Computed values

* orthorhombic rhodium silicide (RhSi) (space group Pnma), O at a vacancy trap on the Rh sublattice, O uptake from H2O with H2 evolution, at a site bordered by 3 Si, counting the cost of creating the vacancy by moving one Rh to its elemental phase: r2SCAN+rVV10 on rescaled r2SCAN geometries (remark: not checked against measurements) heat of solution without zero-point correction 2.70 eV, energy of dissolution (r2SCAN ZPVE included) 2.49 eV
* β-Si3N4(0001) with NH2 and NH coverages of 6.0 and 6.0 nm⁻², band of the wag of NH2 bonded to N (mixed with the N-N stretch of NH2 bonded to N; one mode per cell) at the reacting site after the step N-MoF5* + N2H4 → N-MoF4(NHNH2)* + HF (earlier: MoF6 binds at N-H and loses F as HF; one surface proton had also moved), cell area 1.5 nm²: r2SCAN+rVV10 (remark: the product may have lower forms) weight of the assigned motion in the band 50 %
* gaseous TaCl5(PH3), name: pentachloro(phosphine)tantalum: binary-encounter-Bethe (BEB) theory on Hartree-Fock orbitals with an ωB97M-V threshold (remark: not checked against measurements; Hartree-Fock's electronic state may differ from DFT's) σ_ion (total, electron impact, 100 eV) 22.0 Å², σ_ion (total, electron impact, 200 eV) 17.1 Å², σ_ion (total, electron impact, 500 eV) 9.85 Å², σ_ion (total, electron impact, 1000 eV) 5.92 Å²
* tetragonal zirconia, S_{O} defect: HSE06 hybrid DFT nearest-neighbour S–O distance, charge state +6 1.54 Å, off-center displacement of S (charge state +6) 1.95 Å, nearest-neighbour S–O distance, charge state +2 1.65 Å, off-center displacement of S (charge state +2) 0.09 Å, nearest-neighbour S–Zr distance, charge state 0 2.40 Å, off-center displacement of S (charge state 0) 0.01 Å
* zinc-blende Ge0.5Si0.5, Pd_{Ge} defect, ordered structure, neutral charge state: r2SCAN meta-GGA (remark: rough, as its electronic state depends on the k-points; rough, as an atom is too loosely held to be harmonic) k_stretch(Pd–Si) for the nearest Si 7.8 eV/Å², k_stretch(Pd–Si) for the 2nd closest Si atom to Pd 7.8 eV/Å², spring constant for stretching between palladium and the 3rd to 4th closest silicon atoms 6.2 eV/Å²
* non-crystalline In-Zn oxide of metal composition In:Zn = 5:1, O atom (bonded to 3 In; 3.63 Å from the defect) at an O vacancy (charge +2; the missing O was bonded to 3 In and 1 Zn; nearest metals Zn at 2.5 Å, In at 2.6 Å, In at 2.7 Å, In at 2.7 Å and In at 3.0 Å): r2SCAN meta-GGA (remark: not checked against measurements; a learned potential made the glass; without the cell's charged background, about 0.2 eV higher per unit of positive charge; with the core hole its sign may differ) initial-state chemical shift of the O 1s binding energy from its mean in the defect-free film -0.30 eV, O 1s binding energy shift in the initial-state approximation, relative to the same atom without the defect 0.21 eV
* amorphous indium gallium zinc oxide with an atomic ratio of In:Ga:Zn = 1:4:1, O atom (bonded to 3 Ga at 1.81 to 1.90 Å), melt-quench model no. 2, without defects: LAK on r2SCAN geometries (remark: such values missed their lab check; a learned potential made the glass) nuclear quadrupole coupling constant C_Q of ¹⁷O 5.14 MHz
* Al(CH3)I adsorbed on Al-terminated γ-TiAl(110): optB88-vdW//rev-vdW-DF2 (remark: the same calculation in rev-vdW-DF2 missed its lab check) formation energy ΔEf with respect to solid aluminum and gaseous CH4, HI and H2 -1.88 eV
* dissociative electron attachment to gas-phase PO2F yielding POF⁻ + O: ωB97M-V//ωB97X-D3(BJ) (remark: not checked against measurements) thermochemical threshold at 0 K 3.91 eV
* the gas-phase ligand exchange Ni(tmeda)Cl2 + AlH(CH3)2 → NiH(tmeda)Cl + Al(CH3)2Cl, tmeda: tetramethylethylenediamine: ωB97X-D3(BJ) length of the reacting Ni–Cl bond in the first reactant 2.21 Å, Mayer bond order (MBO) of the reactive Ni–Cl bond in the first reactant 0.83, Hirshfeld charge q_Ni in reactant 1 0.28 e, separation between the Al and H atoms of the second reactant's reacting bond 1.59 Å, Mayer bond order in reactant 2 of the Al–H bond involved in the reaction 0.94, Hirshfeld partial charge on the Al atom of the second reactant 0.55 e
* the gas-phase ion-pair formation e⁻ + SnCl(OMe) → SnCl⁺ + OCH3⁻ + e⁻: PBE0-D3(BJ)//ωB97X-D3(BJ) (remark: not checked against measurements) thermochemical threshold at 0 K 9.09 eV
* TiN(111), with a full layer of F in the places of the next N: r2SCAN ΔSCF on r2SCAN+rVV10 geometries (remark: its lab check passed, but had no case like this; an idealized termination) Fermi-referenced N 1s binding energy of the interior line in the bulk, calibrated using one measured line 397.22 eV
* amorphous Si2N2O (1.7 NH2/nm², 3.4 OH/nm², 3.4 NH/nm²), reaction O-H* + BCl3 → O-BCl2* + HCl, 1.18 nm² slab cell, gas phase at 10 Pa: transition-state theory on rev-vdW-DF2//r2SCAN+rVV10 (remark: this method missed its lab check on sticking probabilities; a lower path may exist; a proton moves first, over the path's highest saddle; its edge-sharing tetrahedra may be unusually reactive; one patch of a glass that a learned potential made; the adsorbed by-product has given its proton to another atom; the slab has a lower form) log10 of the rate constant of the reverse reaction in s⁻¹ at 250 °C 10.3
* OH adsorbed on Si(111), with one CH3 on each top Si atom, coverage 0.87 per nm², intact: r2SCAN+rVV10 (remark: a bond of the surface opens) d_min(O_ads-Si_surf) 1.70 Å, largest O-H bond length change upon adsorption -0.008 Å
* cubic boron arsenide (BAs) (space group F-43m), undissociated screw dislocation, Burgers vector 1/2⟨110⟩, line along ⟨110⟩, core structure: glide set, reconstructed with a double period, dipole array with cores 17 Å apart: r2SCAN meta-GGA (remark: not checked against measurements) dislocation core energy per unit length (core radius rc = b) 0.673 eV/Å, dislocation energy per unit length, including core and elastic contributions 1.456 eV/Å, elastic energy prefactor Kb²/(4π) of the dislocation line 0.751 eV/Å, ΔV/L of the dislocation 2.8 Å³/Å
* amorphous indium gallium zinc oxide with an atomic ratio of In:Ga:Zn = 1:1:2, O atom (neighbours Ga at 1.87 Å (which has 4 O), Zn at 2.01 Å (4 O), Ga at 2.15 Å (5 O), In at 2.22 Å (5 O)), melt-quench model no. 3, without defects: r2SCAN ΔSCF (remark: not checked against measurements; a learned potential made the glass) O 1s chemical shift in binding energy, referenced to the average of all O sites in the defect-free film 0.39 eV
* pristine Ir(111) surface, reaction OH* → O* + H* (ligand's decomposition on a metal; following H2O → OH* + H), 1.02 nm² surface cell: r2SCAN+rVV10 (remark: not checked against measurements) reaction energy (negative = exothermic) -0.26 eV
* antipolar orthorhombic HfO2 (Pbca) with 6.25 cat.% La, 6.25 cat.% Y and charge-compensating oxygen vacancies (3.12% of O sites), stress-free, Hf28La2Y2O62 SQS supercell, one configuration: HSE06 on r2SCAN+rVV10 geometries (remark: not checked against measurements) highest occupied electronic level measured from that of the polar Pca2_1 structure, with energies lined up at the anions -0.16 eV, CBO with respect to the polar Pca21 phase, aligned at the anions 0.05 eV
* oxygen interstitial (O_i) in a-In-Ga-Zn-O with In:Ga:Zn = 4:2:3, site that at defect charge 0 hosts a peroxo group, with two O–In bonds of 2.11 and 2.29 Å from one O and two of 2.17 and 2.21 Å from the other: DD-PBE0 (remark: a learned potential made the glass; not checked against measurements, and a related check on crystals missed; a single hole may be bound too weakly; one site in one model) (0/1-) thermodynamic transition level below the conduction band edge 0.67 eV, (1-/2-) thermodynamic transition level below the conduction band edge 1.18 eV, (0/1-) thermodynamic transition level above the valence band edge 2.39 eV, (1-/2-) thermodynamic transition level above the valence band edge 1.89 eV
* triclinic ordered Hf0.5Zr0.5O2 (space group P-1), Au_{Hf} defect, alloy with an ordered atomic arrangement: HSE06 hybrid DFT nearest-neighbour Au–O distance, charge state +1 1.95 Å, off-center displacement of Au (charge state +1) 0.29 Å, nearest-neighbour Au–O distance, charge state -1 1.94 Å, off-center displacement of Au (charge state -1) 0.80 Å, nearest-neighbour Au–O distance, charge state -2 2.05 Å, off-center displacement of Au (charge state -2) 0.69 Å
* pseudomorphic Al0.25Ga0.75N/GaN(0001), N atom (bonded to 3 Ga at 1.99 Å and 2 Al at 2.02 to 2.29 Å; 5.0 Å from the defect's centre; 4.0 Å into the Al0.25Ga0.75N from the interface at the N face (000-1) of GaN) at an N vacancy (charge +3; 0.9 Å into the GaN from the interface at the N face (000-1) of GaN) in a stack: PBEsol ΔSCF on HSE06 geometries (remark: atoms' shifts narrowly missed their lab check; one small model of the interface; the alloy is an ordered stand-in; includes this model's interface dipole) EB(N 1s) − ⟨EB⟩(N 1s inside defect-free GaN) 1.09 eV, initial-state term of the N 1s XPS chemical shift, measured from the mean peak position within the GaN layer of the defect-free model 1.07 eV, ΔEB(N 1s), final-state component, referred to the average line inside the GaN in the defect-free structure 0.02 eV
* H_i near the Si3N4/Al0.25Ga0.75N interfaces (polar faces of Al0.25Ga0.75N), 1.2 Å into the Al0.25Ga0.75N from interface 1, the metal face, (0001), of Al0.25Ga0.75N against Si3N4, bonded to 1 N at charge +1, bonded to 2 Al + 1 Ga at charge -1: TASK (remark: one site in one model; a metastable level in HSE06; the H stays a proton, with its electrons on the stack's own atoms; its depth differs with its charge; the same calculation in HSE06 missed its lab check) ε(0/-1) − E_VBM, Al0.25Ga0.75N 1.71 eV
* a-InGaZnO4, O atom (bonded to 1 In, 1 Ga and 2 Zn; 2.66 Å from the defect) at interstitial H (charge -1; as H on metal; nearest metals Zn at 1.7 Å, In at 1.8 Å, Ga at 2.9 Å, Zn at 3.0 Å and In at 3.2 Å): LAK on r2SCAN geometries (remark: such values missed their lab check; a learned potential made the glass; usually not the lowest form at this charge; includes a lasting rearrangement of the glass) nuclear quadrupole coupling constant C_Q of ¹⁷O 3.18 MHz
* aqueous conversion of [Mg(C2H4NO2)(H2O)4]⁺ (octahedral, singlet, ligand bound by 1 amine N and 1 carboxyl O) to [Mg(C2H4NO2)(H2O)5]⁺ (octahedral, singlet, ligand bound by 1 carboxyl O), balanced by liquid water; ligand, in any protonation state: glycinate: LC-ωPBE-D3(BJ)/SMD//B3LYP-D4 with no outer waters (remark: not checked against measurements) change in standard Gibbs free energy at 25 °C 26.2 kJ mol⁻¹